Crystal, System, Method, Remark, Absolute difference in E_vac between the top and bottom surfaces [eV], "Ionization energy shift with respect to the bare film (referenced to the bulk band edge, average of both faces) [eV]"
"free-standing ZrO2 slab (parent phase: monoclinic P21/c, orientation: (011), cation layers: 8)", "NH3 adsorbed on both faces, 3 per 38 Å² on each", r²SCAN+rVV10, not checked against measurements; sensitive to the arrangement of H, 0.00, -1.86